DFT results

| Formula | Space group | System | Method | Remark | Result |
|---|---|---|---|---|---|
| tetragonal TiSrO$_{3}$ | I4/mcm | osmium dopant on a titanium site (Os$_\text{Ti}$), charge +2, spin 1, about C1 symmetry, nucleus: Ti with 6 O at 1.88 to 2.01 Å, 3.94 Å from the atom with the most spin | PBEsol on HSE06 geometries | not checked against measurements; some of the distortion may be the host's own | C$_{Q}$(⁴⁷Ti) 9.72 MHz |
| paratellurite (TeO$_{2}$) | - | palladium dopant on a tellurium site (Pd$_\text{Te}$) | r²SCAN with HSE06 band edges | less sure for a partly filled d or f shell; the carriers may be the host's own; a charge may not be stable; the host's gap may be too narrow | (+3/+4) thermodynamic transition level above the valence band edge 0.46 eV; (+3/+4) thermodynamic transition level below the conduction band edge 3.71 eV |